{"formula": "gaseous SiF3", "case": "name: silicon trifluoride", "xc": "G0W0@ωB97X-D3(BJ)//ωB97X-D3(BJ)", "remark": "not checked against measurements", "binding energy of occupied level 7 (counted from the highest, with levels of like energy grouped) [eV]": 18.6, "binding energy of occupied level 8 (counted from the highest, with levels of like energy grouped) [eV]": 20.5, "binding energy of occupied level 9 (counted from the highest, with levels of like energy grouped) [eV]": 38.1, "binding energy of occupied level 10 (counted from the highest, with levels of like energy grouped) [eV]": 38.9}